Computed values

GGA-PBEsol gives Ga substituting for Al (next to 6 Al and 8 Ru) in Ru3CuAl4 in Pmmm (1 in 16) a substitution energy E_sub of 0.70 eV.